Simulation summary

| formula | space group | case | functional | remark | result | lab value |
|---|---|---|---|---|---|---|
| copper dialuminide (CuAl2) | Cmmm, #65 | - | r2SCAN meta-GGA | - | mass density 4.570 g/cm³; avg. NN distance rNN 2.684 Å; lattice parameter along the a axis 3.877 Å; cell length b 11.61 Å; c lattice constant 3.793 Å; ⟨dNN⟩ (Cu site, 12-fold coordination) 2.715 Å | CuAl2 (θ, I4/mcm): density = 4.36 g/cm³ |
| As2Ga4PSb | P-42m, #111 | - | r2SCAN meta-GGA | - | theoretical bandgap 0.5 eV | - |
| N2SeTi2 | P-3m1, #164 | at the lattice parameters of Hf2N2Se | vdW-DF2 | - | DOS near EF (about ±0.2 eV) 0.301 states/eV per atom | - |
| Ni2Si2Y | I4/mmm, #139 | - | DFT-LDA | - | formation energy per atom -0.9 eV per atom | - |
| Al2AsGa2P2Sb | Pmm2, #25 | - | PBEsol+D3(BJ)-ATM+SOC | - | highest Gamma-point phonon wavenumber of the calculated cell 426.4 cm^-1; enthalpy of mixing ΔH_mix from the Pmm2 end members Ga4P2AsSb and Al4P2AsSb 4.122 meV/atom | - |
| Ba3CdN2O | P4/mmm | - | SevenNet-0 (machine-learned potential) | - | frequency of the lowest Γ-point optical mode (negative values denote imaginary frequencies) -52.90 cm^-1 | - |
| AuCaLi | Imm2, #44 | 4.5 GPa | rVV10 | - | DOS near EF (about ±0.2 eV) 0.465 states/eV per atom | - |
| AlAuBa2 | Amm2, #38 | - | mBEEF | - | V/N 36 Å^3/atom | - |
| KScS2 | P-3m1 | - | HSE06 hybrid DFT | - | mass density 2.639 g/cm³; avg. NN distance rNN 2.756 Å; lattice parameter along the a axis 3.803 Å; c lattice constant 7.442 Å; ⟨dNN⟩ (Sc site, 6-fold coordination) 2.614 Å | - |
| Al3BN4 | P-43m | +0.5% biaxial strain in the (110) plane | r2SCAN meta-GGA | - | V/N 9 Å^3/atom | - |
| BeOTe2Zn2 | P63mc, #186 | - | DFT-LDA | - | V/N 20 Å^3/atom | - |
| BN3Zn3 | P4/mmm, #123 | - | MACE-MPA-0 (machine-learned potential) | without LO-TO splitting | top zone-centre optical mode 1712 cm^-1 | - |
| Hg4Pb2S3Se3 | P1, #1 | (001) biaxial strain, ε = +3% | r2SCAN meta-GGA | - | lattice parameter along the a axis 7.032 Å; cell length b 7.212 Å; c lattice constant 7.917 Å; mass density 7.079 g/cm³; avg. NN distance rNN 2.618 Å; shortest bond length from S to its first coordination sphere 2.542 Å | - |
| CoInSc2 | P4/mmm, #123 | (100) biaxial strain, ε = -1% | HISS | - | theoretical bandgap 0.0 eV | - |
| Hf2NiW | P4/mmm, #123 | at the lattice parameters of Ti2WNi | HSEsol | - | theoretical bandgap 0.0 eV | - |
| Mo2V3 | R-3m, #166 | - | DFT (PBEsol) | - | DOS near EF (about ±0.2 eV) 0.859 states/eV per atom; shear modulus (VRH average) 76.07 GPa; Young's modulus E in the Hill approximation 205.6 GPa; C11 330.3 GPa; C12 175.9 GPa; C13 193.4 GPa | - |
| strontium titanate (SrTiO3) | P21/m, #11 | uniaxial strain ε = -1.5% along [001] | HSE06 hybrid DFT | - | theoretical smallest direct gap 5.910 eV | unstrained SrTiO3 (cubic perovskite): smallest direct gap = 3.75 eV (Γ-Γ) |
| L10 MnPd | - | uniaxial strain ε = +1% along [001] | DFT-LDA | - | theoretical bandgap 0.0 eV | - |
| Hg3MgS2Te2 | Pm, #6 | (001) in-plane biaxial strain of +1.6%, no out-of-plane cell relaxation | DFT (PBEsol) | - | frequency of the lowest Γ-point optical mode (negative values denote imaginary frequencies) 18.54 cm^-1 | - |
| titanium(IV) nitride (Ti3N4) | R-3m, #166 | - | HSE06 hybrid DFT | - | theoretical smallest direct gap 0.570 eV | - |
| CdS5SeZn5 | P3m1, #156 | - | r2SCAN+D3(BJ) | - | direction-averaged optical dielectric constant 5.611; long-wavelength refractive index n∞ averaged over polarisation directions 2.369 | - |
| GaPd | Pnma, #62 | - | r2SCAN meta-GGA | doubtful: it relaxed to a cell whose proportions differ from the given one's by over 8% | DOS near EF (about ±0.2 eV) 0.346 states/eV per atom | - |
| RuCoAl | Cmcm | -1.6% biaxial strain in the (001) plane | PBEsol+SOC | - | magnetic moment 0.6 μB/atom | - |
| AlBeInS3Se | P1, #1 | - | mBEEF | - | formation energy per atom -1.0 eV per atom | - |